Simulation summary

| formula | case | method | remark | intensity-weighted average harmonic wavenumber [cm⁻¹] | harmonic frequency with H replaced by D [cm⁻¹] |
|---|---|---|---|---|---|
| amorphous SiO₂ surface model (OH coverage = 4.1 nm⁻²) | band of the rock of CH3 bonded to Si (the highest in wavenumber of 3 such; 2 modes per cell) at the reacting site after the step O-H* + SiMe3(OMe) → O-SiMe2(OMe)* + CH4, cell area 1.5 nm² | r2SCAN+rVV10 | such values missed their lab check in r2SCAN+rVV10; one small patch, and a learned potential made the glass; the product may have lower forms | 858 | 771 |